Y3CoO [P4/mbm] by DFT (PBEsol) -> volume per atom 19.0 Å^3/atom